DFT results

r2SCAN molecular dynamics predicts that the recoil ejection of F from the surface of clean Si(100)-p(2×2) buckled-dimer surface after addition of 16.9 F atoms per nm² (kick along the outward normal to the F atom, which has 1 F-Si bond to the surface and is outermost, 1.18 nm² cell at 0 K, one trajectory after a recoil of 4.419 eV, the departing fragment being the kicked atoms with any ligands that hung on them, less any that have broken away) (remark: may be off, as the trajectory didn't conserve energy well) has a normal kinetic energy of the departing fragment at 241.64 fs of 0.28 eV and a normal kinetic energy of the departing fragment at 287.51 fs of 0.03 eV.
r2SCAN molecular dynamics predicts that the recoil ejection of Hf from the surface of reconstructed m-HfO₂(001) (initially bare) with 0.9 per nm² of O→2 F substitutions (kick along the outward normal to the Hf atom, which has 5 Hf-O and 1 Hf-F bonds to the surface and lies 1.20 Å below the highest atom, 1.06 nm² cell at 0 K, one trajectory after a recoil of 18.36 eV, the departing fragment being the kicked atoms with any ligands that hung on them, less any that have broken away) has a normal kinetic energy of the departing fragment at 13.32 fs of 16.33 eV, a normal kinetic energy of the departing fragment at 24.37 fs of 13.86 eV, a normal kinetic energy of the departing fragment at 38.99 fs of 11.02 eV, a normal kinetic energy of the departing fragment at 52.48 fs of 9.39 eV, a normal kinetic energy of the departing fragment at 70.02 fs of 7.23 eV and a normal kinetic energy of the departing fragment at 89.62 fs of 4.46 eV.
r2SCAN molecular dynamics gives the recoil ejection of Si(CH3) from the surface of α-cristobalite SiO2(101) with 4.9 Si-CH3 per nm² (Si(CH₃) given 27.35 eV along the outward surface normal as one unit, bound by 3 Si-O bonds, Si 2.42 Å beneath the top atom, 1.63 nm² cell, T = 0 K, one MD run, leaving fragment counted as the kicked atoms and any ligands that stayed on them, without those that detached) a normal kinetic energy of the departing fragment at 259.41 fs of 0.23 eV and a normal kinetic energy of the departing fragment at 302.91 fs of 0.20 eV.
r2SCAN molecular dynamics predicts that the recoil ejection of ZrCl from the surface of m-ZrO₂(1̄11) surface, modified from bare by replacing O with 2 Cl (3.0 nm⁻²) (21.91 eV recoil along the outward surface normal applied to ZrCl as a unit, bridging ligands included, 4 Zr-O, 1 Zr-Cl and 1 Cl-Zr surface bonds, Zr 2.35 Å beneath the topmost atom, 1.33 nm² supercell, T = 0 K, single MD trajectory, fragment taken as the kicked atoms with any ligands carried along, less any that detached) has a normal kinetic energy of the departing fragment at 89.89 fs of 3.28 eV, a normal kinetic energy of the departing fragment at 112.39 fs of 3.31 eV, a normal kinetic energy of the departing fragment at 136.26 fs of 1.57 eV, a normal kinetic energy of the departing fragment at 173.95 fs of 0.85 eV, a normal kinetic energy of the departing fragment at 224.61 fs of 0.28 eV and a normal kinetic energy of the departing fragment at 302.43 fs of 0.27 eV.